Simulation summary

TaNbAs2 (Imm2, No. 44), +2.4% (001) biaxial strain, out-of-plane dimension fixed
functional: DFT-HSE06
ΔE vs. the undeformed cell: 27.01 meV/atom
average in-plane normal stress (+ tensile, − compressive): 10.22 GPa

TeSe3O (P1, No. 1), +1.5% strain applied along the [010] axis
functional: PET-OMAD-S (machine-learned potential)
ΔE vs. the undeformed cell: 0.438 meV/atom
longitudinal stress in uniaxial tension (+) or compression (−): 0.392 GPa

chalcopyrite ZnSnP2 (I-42d), +2% biaxial strain in the (001) plane
functional: PBEsol+D3(BJ)
ΔE vs. the undeformed cell: 5.728 meV/atom
average in-plane normal stress (+ tensile, − compressive): 2.096 GPa

Mg2In4AlZnSn4 (I222, No. 23), biaxially strained by -1% in the (010) plane
functional: DFT-PBEsol
remark: doubtful
ΔE vs. the undeformed cell: 1.307 meV/atom

InGa2Al2P5 (I-4m2, No. 119), biaxially strained by -3% in the (001) plane
functional: PET-OMat-S (machine-learned potential)
ΔE vs. the undeformed cell: 15.43 meV/atom
average in-plane normal stress (+ tensile, − compressive): -3.897 GPa

In2Al4As5Bi (P3m1, No. 156), -2.25% (0001) biaxial strain, out-of-plane dimension fixed
functional: DFT-r2SCAN
ΔE vs. the undeformed cell: 13.55 meV/atom
average in-plane normal stress (+ tensile, − compressive): -3.861 GPa

LaCN2Cl (P21/m, No. 11), biaxially strained by -1.2% in the (001) plane
functional: MACE-MPA-0 (machine-learned potential)
ΔE vs. the undeformed cell: 3.327 meV/atom
average in-plane normal stress (+ tensile, − compressive): -2.805 GPa

Cs2InBiI6 (Fm-3m, No. 225), biaxially strained by +3% in the (111) plane
functional: PET-OMAD-S (machine-learned potential)
ΔE vs. the undeformed cell: 3.167 meV/atom
average in-plane normal stress (+ tensile, − compressive): 0.367 GPa

zinc-blende GaN (F-43m, No. 216), -2.4% strain applied along the [110] axis
functional: Tersoff (force field)
ΔE vs. the undeformed cell: 5.282 meV/atom
longitudinal stress in uniaxial tension (+) or compression (−): -6.135 GPa

Y4Au4SiGe3 (Cm, No. 8), +2.4% (010) biaxial strain, out-of-plane dimension fixed
functional: MACE-MPA-0 (machine-learned potential)
ΔE vs. the undeformed cell: 14.35 meV/atom
average in-plane normal stress (+ tensile, − compressive): 4.336 GPa

Ge2TeSe (P4/mmm), -0.5% uniaxial strain along [110]
functional: SCAN+rVV10
ΔE vs. the undeformed cell: 0.474 meV/atom
longitudinal stress in uniaxial tension (+) or compression (−): -0.905 GPa

Ag4Zn2SnSiO8 (P1), -0.8% biaxial strain in the (100) plane
functional: DFT-PBEsol
ΔE vs. the undeformed cell: 0.779 meV/atom
average in-plane normal stress (+ tensile, − compressive): -0.997 GPa

graphite (C) (P63/mmc, No. 194), strained +1.5% in shear between [11-20] and [0001]
functional: vdW-DF3-opt2
ΔE vs. the undeformed cell: 0.035 meV/atom
τ: 0.087 GPa

AgCu3Zn4 (P4/mmm, No. 123), -1.5% strain applied along the [001] axis
functional: DFT-r2SCAN
remark: doubtful: the k-mesh, or the interpolation on it, may be too coarse
ΔE vs. the undeformed cell: 0.701 meV/atom
longitudinal stress in uniaxial tension (+) or compression (−): -0.943 GPa

TiPdNiAl (P-6m2, No. 187), biaxially strained by -2% in the (10-10) plane
functional: DFT-PBEsol
ΔE vs. the undeformed cell: 10.69 meV/atom
average in-plane normal stress (+ tensile, − compressive): -5.975 GPa

CaNi2As2 (P4/nmm, No. 129), biaxially strained by -3% in the (001) plane
functional: PET-OMAD-S (machine-learned potential)
ΔE vs. the undeformed cell: 11.49 meV/atom
average in-plane normal stress (+ tensile, − compressive): -3.752 GPa

CdIn2SiO6 (R3, No. 146), +3% strain applied along the [0001] axis
functional: DFT-PBEsol
ΔE vs. the undeformed cell: 5.928 meV/atom
longitudinal stress in uniaxial tension (+) or compression (−): 5.871 GPa

CrCo8 (I4/mmm, No. 139), +0.8% strain applied along the [100] axis
functional: MEAM (force field)
ΔE vs. the undeformed cell: 0.460 meV/atom
longitudinal stress in uniaxial tension (+) or compression (−): 1.656 GPa

In3AuAl3Ge2 (P-62m, No. 189), +2.4% (10-10) biaxial strain, out-of-plane dimension fixed
functional: DFT-r2SCAN
remark: doubtful
ΔE vs. the undeformed cell: 10.68 meV/atom

CaAg6Ge2 (P4/mmm, No. 123), biaxially strained by -2% in the (001) plane
functional: SOGGA
remark: doubtful
ΔE vs. the undeformed cell: 4.373 meV/atom

BaSr2Ti3O9 (P4/mmm), +1% biaxial strain in the (100) plane, other dimensions held
functional: rigid-ion Morse (force field)
ΔE vs. the undeformed cell: 2.741 meV/atom
average in-plane normal stress (+ tensile, − compressive): 3.471 GPa

hexagonal Na2CO3, -1.5% (0001) biaxial strain, out-of-plane dimension fixed
functional: BEEF-vdW
ΔE vs. the undeformed cell: 3.446 meV/atom
average in-plane normal stress (+ tensile, − compressive): -2.535 GPa

NiPdZn10 (Imm2), +2.25% uniaxial strain along [010], other dimensions held
functional: MACE-MPA-0 (machine-learned potential)
ΔE vs. the undeformed cell: 2.981 meV/atom
longitudinal stress in uniaxial tension (+) or compression (−): 2.897 GPa

ZrSn2S4Se2 (C2/m, No. 12), biaxially strained by +3% in the (001) plane
functional: optB88-vdW
ΔE vs. the undeformed cell: 14.48 meV/atom
average in-plane normal stress (+ tensile, − compressive): 2.978 GPa